DFT results

Calculations on P substituting for Al at the Σ3 (112)[1-10] symmetric tilt grain boundary in CsCl-type RuAl (1.15 solute atoms per nm²) with PBEsol (remark: not checked against measurements; the solute's site lies off the boundary plane) yield a lowest segregation energy relative to the same kind of site in bulk RuAl (negative if bound) of 0.06 eV.